Computed values

Calculations on a neutral Ga-on-Pt antisite (site 1 of 3) in Ca2MnPt4Ga3 (space group P-4m2) (30-atom cell) with PBEsol+DMFT yield a largest lasting moment of a d shell in the paramagnet of 3.840 μB and a largest instantaneous moment of a d shell of 3.942 μB.

With PBEsol+DMFT, we obtain for ErV2Ga4 (space group I4/mmm) a largest lasting moment of a d shell in the paramagnet of 0.364 μB, a largest instantaneous moment of a d shell of 1.929 μB and a mass enhancement of the quasiparticles of 1.333.